As2 Au1 Co1 (space group P-3m1, trigonal) by SevenNet-l3i5 (machine-learned potential) → lowest optical phonon at the zone centre (negative if imaginary) 30.26 cm⁻¹
Ni2GaBi (space group Pmc21) by PBEsol → lowest optical phonon at the zone centre (negative if imaginary) 57.51 cm⁻¹
Cu1 Ru3 (space group P-6m2, hexagonal) by PBE → lowest optical phonon at the zone centre (negative if imaginary) 99.02 cm⁻¹
FeCoPt (space group Imm2) by MACE-MPA-0 (machine-learned potential) → lowest optical phonon at the zone centre (negative if imaginary) 129.6 cm⁻¹
Ag1 Cu2 Sn1 (space group Pmmn, orthorhombic) by PET-MAD-S 1.6 (machine-learned potential) → lowest optical phonon at the zone centre (negative if imaginary) 71.06 cm⁻¹
Al1 Co2 Cu2 (space group Imm2, orthorhombic) by PET-OMat-S (machine-learned potential) → lowest optical phonon at the zone centre (negative if imaginary) 133.6 cm⁻¹
Nb3 Ni1 Zn1 (space group I4mm, tetragonal) by PET-OMat-S (machine-learned potential) → lowest optical phonon at the zone centre (negative if imaginary) 93.35 cm⁻¹
Be1 S1 Te1 Zn1 (space group Cm, monoclinic) by PBEsol → lowest optical phonon at the zone centre (negative if imaginary) 51.02 cm⁻¹
Ge1 S1 Se3 Sn1 (space group Pm, monoclinic) by PET-MAD-S 1.6+D3(BJ) (machine-learned potential) → lowest optical phonon at the zone centre (negative if imaginary) 77.95 cm⁻¹
ScZr2C3 (space group I4/mmm) by PET-OMAD-S (machine-learned potential) → lowest optical phonon at the zone centre (negative if imaginary) 157.0 cm⁻¹
Al1 As1 Bi1 In1 (space group R3m, rhombohedral) by PBE → lowest optical phonon at the zone centre (negative if imaginary) 37.89 cm⁻¹
Al3 Ni1 Pd1 (space group P3m1, trigonal) by LDA → lowest optical phonon at the zone centre (negative if imaginary) 170.4 cm⁻¹
Al4 Ga1 P5 (space group R3m, rhombohedral) by PBE → lowest optical phonon at the zone centre (negative if imaginary) 67.23 cm⁻¹, mean electronic relative permittivity 8.605, long-wavelength refractive index (mean over directions) 2.933, birefringence (extraordinary less ordinary index) -0.014
As4 Ga3 In2 Sb1 (space group R3m, rhombohedral) by PBEsol → lowest optical phonon at the zone centre (negative if imaginary) 31.77 cm⁻¹
S3 Te2 Zn5 (space group C2, monoclinic) by SevenNet-0 (machine-learned potential) → lowest optical phonon at the zone centre (negative if imaginary) 62.22 cm⁻¹
InGaNAs (space group P3m1) by PET-MAD-S 1.6 (machine-learned potential) → lowest optical phonon at the zone centre (negative if imaginary) 64.08 cm⁻¹
Bi1 Sb3 Te6 (space group Pm, monoclinic) by PET-MAD-S 1.6+D3(BJ) (machine-learned potential) → lowest optical phonon at the zone centre (negative if imaginary) 40.75 cm⁻¹
S2 Se4 Sn3 (space group C2/m, monoclinic) by LDA → lowest optical phonon at the zone centre (negative if imaginary) 57.75 cm⁻¹
Al1 Ga1 In1 P3 (space group Imm2, orthorhombic) by PBEsol → lowest optical phonon at the zone centre (negative if imaginary) 73.69 cm⁻¹
Ag1 Ta1 W3 (space group Cm, monoclinic) by PET-OMAD-S (machine-learned potential) → lowest optical phonon at the zone centre (negative if imaginary) 60.53 cm⁻¹
Pd1 Si2 Ti1 (space group P21/m, monoclinic) by PBE → lowest optical phonon at the zone centre (negative if imaginary) 88.31 cm⁻¹
FePdNi (space group Imm2) by MACE-MPA-0 (machine-learned potential) → lowest optical phonon at the zone centre (negative if imaginary) 139.7 cm⁻¹
Pb5 S4 Se1 (space group C2/m, monoclinic) by MACE-MPA-0 (machine-learned potential) → lowest optical phonon at the zone centre (negative if imaginary) 19.55 cm⁻¹
In2Ga2AlP5 (space group Cm) by PET-OMAD-S (machine-learned potential) → lowest optical phonon at the zone centre (negative if imaginary) 58.94 cm⁻¹